DFT results

Task: estimate the r2SCAN meta-GGA result for interfacial diffusion of S along the Ti-terminated Rh(111)–TiN(111) coincidence boundary (16:13 heterointerface supercell, azimuthal angle 13.9°, misfit strain of -0.4% and -0.4% accommodated in TiN) (remark: this method missed its lab check; an idealized interface).
Answer: E_seg relative to the most stable bulk Rh site (negative = bound) -0.74 eV

Task: estimate the GGA-PBEsol result for zinc grain-boundary diffusion along the CSL Σ5 (210)[001] symmetric tilt boundary in face-centred cubic rhodium (remark: the same calculation in r2SCAN missed its lab check).
Answer: E_seg relative to the most stable bulk Rh site (negative = bound) -0.32 eV

Task: estimate the RPBE result for interfacial diffusion of P at the Rh(111)/α-Al2O3(0001) coincidence interface with Al termination (3:1 heterointerface supercell, azimuthal angle 30°, misfit strain of -2.2% and -2.2% accommodated in Al2O3) (remark: the same calculation in r2SCAN missed its lab check; an idealized interface; the cell's two interfaces act on each other across the thin layer).
Answer: E_seg relative to the most stable bulk Rh site (negative = bound) -0.90 eV

Q: What does r2SCAN meta-GGA give for zirconium interfacial diffusion at the coincidence-lattice interface of Rh(111) against O-terminated SiO2 α-quartz (0001) (13:4 heterointerface supercell, azimuthal angle 13.9°, misfit strain of -1.5% and -1.5% accommodated in SiO2) (remark: this method missed its lab check; an idealized interface; metastable, as the host can rebuild around the defect)?
A: The E_seg relative to the most stable bulk Rh site (negative = bound) is -3.61 eV.